Formula	Case	Method	Remark	¹⁷O quadrupolar coupling constant C_Q [MHz]
a-InGaZnO4 (cooling rate 270 K/ps)	O atom (bonded to 3 Ga at 1.86 to 1.97 Å), defect-free, quenched sample 4	r2SCAN with semicore states	such values missed their lab check; a learned potential made the glass	6.26